{"formula": "monoclinic YbHO2", "xc": "r²SCAN", "average distance from Yb to its 7 nearest neighbors [Å]": 2.280}